Simulation summary

We ran DD-PBE0 on molecular O₂ trapped interstitially in an amorphous In/Ga/Zn oxide, In:Ga:Zn = 3:1:2 (E_F = E_CBM, with respect to O₂(g)) (remark: a learned potential made the glass; not checked against measurements, and a related check on crystals missed; without dispersion) and found that its formation energy SD over void-adjacent sites (net charge 0) is 0.68 eV, its formation energy SD over void-adjacent sites (net charge -1) is 0.30 eV and its formation energy SD over void-adjacent sites (net charge -2) is 0.38 eV.

When molecular O₂ at an interstitial site in a-InGaZnO₄ generated with a cooling rate of 270 K/ps (E_F = E_CBM, with respect to O₂(g)) is calculated with HSE06 (relaxed in HSE06) (remark: a learned potential made the glass; not checked against measurements, and a related check on crystals missed; without dispersion), the formation energy SD over void-adjacent sites (net charge 0) is 0.36 eV, the formation energy SD over void-adjacent sites (net charge -1) is 0.27 eV and the formation energy SD over void-adjacent sites (net charge -2) is 0.37 eV.

We ran DFT (r2SCAN) on interstitial N₂ in amorphous In-Ga-O (In:Ga = 2:1) (E_F = E_CBM, with respect to N₂(g)) (remark: a learned potential made the glass; not checked against measurements; without dispersion) and found that its formation energy SD over void-adjacent sites (net charge 0) is 0.61 eV.

When interstitial N₂ in amorphous In-Ga-O (In:Ga = 3:1) (E_F = E_CBM, with respect to N₂(g)) is calculated with DFT (r2SCAN) (remark: a learned potential made the glass; not checked against measurements; without dispersion), the formation energy SD over void-adjacent sites (net charge 0) is 0.24 eV.

We ran DFT (r2SCAN) on interstitial H₂ in amorphous In-Ga-O (In:Ga = 1:2) (E_F = E_CBM, with respect to H₂(g)) (remark: a learned potential made the glass; not checked against measurements) and found that its site-to-site standard deviation of the formation energy E_f of undissociated H₂ beside voids (charge 0) is 0.11 eV.

When molecular N₂ trapped interstitially in an amorphous In/Ga/Zn oxide, In:Ga:Zn = 5:1:6 (E_F = E_CBM, with respect to N₂(g)) is calculated with HSE06 (relaxed in HSE06) (remark: a learned potential made the glass; not checked against measurements; without dispersion), the formation energy SD over void-adjacent sites (net charge 0) is 0.30 eV.

We ran DD-PBE0 on molecular N₂ trapped interstitially in an amorphous In/Ga/Zn oxide, In:Ga:Zn = 2:3:1 (E_F = E_CBM, with respect to N₂(g)) (remark: a learned potential made the glass; not checked against measurements; without dispersion) and found that its formation energy SD over void-adjacent sites (net charge 0) is 0.50 eV.

When an interstitial N2 molecule in amorphous In-Ga-Zn oxide (In:Ga:Zn = 3:2:1) (Fermi level at the conduction band minimum, against N2 gas) is calculated with HISS (remark: a learned potential made the glass; not checked against measurements; without dispersion), the formation energy SD over void-adjacent sites (net charge 0) is 0.48 eV.

When molecular O₂ trapped interstitially in an amorphous In/Ga/Zn oxide, In:Ga:Zn = 5:1:3 (E_F = E_CBM, with respect to O₂(g)) is calculated with HISS (remark: a learned potential made the glass; not checked against measurements, and a related check on crystals missed; without dispersion), the formation energy SD over void-adjacent sites (net charge 0) is 0.59 eV, the formation energy SD over void-adjacent sites (net charge -1) is 0.31 eV and the formation energy SD over void-adjacent sites (net charge -2) is 0.23 eV.

When an interstitial N2 molecule in amorphous In-Ga-Zn oxide (In:Ga:Zn = 1:2:1) (Fermi level at the conduction band minimum, against N2 gas) is calculated with hybrid DFT (HSE06) (remark: a learned potential made the glass; not checked against measurements; without dispersion), the formation energy SD over void-adjacent sites (net charge 0) is 0.26 eV.

We ran HSE06 (relaxed in HSE06) on molecular N₂ trapped interstitially in an amorphous In/Ga/Zn oxide, In:Ga:Zn = 1:1:4 (E_F = E_CBM, with respect to N₂(g)) (remark: a learned potential made the glass; not checked against measurements; without dispersion) and found that its formation energy SD over void-adjacent sites (net charge 0) is 0.36 eV.

When a single water molecule incorporated molecularly or as two hydroxyl groups in amorphous indium gallium zinc oxide (In:Ga:Zn = 4:1:1) (Fermi level at the conduction band minimum, against water vapour) is calculated with HSE06 (relaxed in HSE06) (remark: a learned potential made the glass; not checked against measurements, and a related check on crystals missed; without dispersion), the standard deviation over sites beside voids of the formation energy (charge 0, as two hydroxyls) is 0.43 eV and the standard deviation over sites beside voids of the formation energy (charge 0, as a whole molecule) is 0.28 eV.

When interstitial H₂ in amorphous In-Ga-O (In:Ga = 1:5) (E_F = E_CBM, with respect to H₂(g)) is calculated with HSE06 (relaxed in HSE06) (remark: a learned potential made the glass; not checked against measurements), the site-to-site standard deviation of the formation energy E_f of undissociated H₂ beside voids (charge 0) is 0.07 eV.

When molecular N₂ trapped interstitially in an amorphous In/Ga/Zn oxide, In:Ga:Zn = 2:1:3 (E_F = E_CBM, with respect to N₂(g)) is calculated with HSE06 (relaxed in HSE06) (remark: a learned potential made the glass; not checked against measurements; without dispersion), the formation energy SD over void-adjacent sites (net charge 0) is 0.57 eV.

When interstitial N₂ in amorphous Ga-Zn-O (Ga:Zn = 1:5) (E_F = E_CBM, with respect to N₂(g)) is calculated with DD-PBE0 (remark: a learned potential made the glass; not checked against measurements; without dispersion), the formation energy SD over void-adjacent sites (net charge 0) is 0.42 eV.

We ran DFT (r2SCAN) on an interstitial H2 molecule in amorphous In-Ga-Zn oxide (In:Ga:Zn = 1:3:2) (Fermi level at the conduction band minimum, against H2 gas) (remark: a learned potential made the glass; not checked against measurements) and found that its site-to-site standard deviation of the formation energy E_f of undissociated H₂ beside voids (charge 0) is 0.10 eV.

We ran DD-PBE0 on interstitial H₂ in amorphous In-Zn-O (In:Zn = 1:2) (E_F = E_CBM, with respect to H₂(g)) (remark: a learned potential made the glass; not checked against measurements) and found that its site-to-site standard deviation of the formation energy E_f of undissociated H₂ beside voids (charge 0) is 0.14 eV.

We ran hybrid DFT (HSE06) on interstitial O₂ in amorphous In-Zn-O (In:Zn = 1:5) (E_F = E_CBM, with respect to O₂(g)) (remark: a learned potential made the glass; not checked against measurements, and a related check on crystals missed; without dispersion) and found that its formation energy SD over void-adjacent sites (net charge -1) is 0.66 eV and its formation energy SD over void-adjacent sites (net charge -2) is 0.73 eV.

When molecular O₂ trapped interstitially in an amorphous In/Ga/Zn oxide, In:Ga:Zn = 10:1:1 (E_F = E_CBM, with respect to O₂(g)) is calculated with HSE06 (relaxed in HSE06) (remark: a learned potential made the glass; not checked against measurements, and a related check on crystals missed; without dispersion), the formation energy SD over void-adjacent sites (net charge 0) is 0.42 eV, the formation energy SD over void-adjacent sites (net charge -1) is 0.18 eV and the formation energy SD over void-adjacent sites (net charge -2) is 0.31 eV.